Calculated properties

tetragonal Ni2Co3 [I4/mmm], on the lattice of Rh2Co3 by MVS => electronic DOS in a window of about ±0.2 eV centered on the Fermi energy 1.055 states/eV per atom, spin polarization near E_F -77.50 %, maximum site-projected spin moment 2.017 μB
InSc4N5 [I4/m], +1.5% biaxial strain in the (001) plane by r²SCAN (remark: doubtful) => m_e* 0.55 m_e
orthorhombic Ge3NbO8 [Cmmm], on the lattice of Hf3NbO8 by HSE06 => electronic DOS in a window of about ±0.4 eV centered on the Fermi energy 0.135 states/eV per atom
cubic VTaMnGe [F-43m], on the lattice of VCrMnGe by PBEsol => calculated bandgap energy 0.00 eV
CuAl2AsSe2 [I-4m2], on the lattice of CuAl2PSe2 by WC => calculated lowest direct bandgap 0.907 eV
orthorhombic PbH3BrClF [Pnma] by rVV10 => formation energy from the elements -0.22 eV atom⁻¹
orthorhombic Cd2Pb3Sn3S8 [Pmm2], +1% uniaxial strain along [100] by SevenNet-l3i5 (machine-learned potential) => volume 24.9 Å³/atom
tetragonal KNaPo [P4/nmm] by r²SCAN => formation energy from the elements -1.07 eV atom⁻¹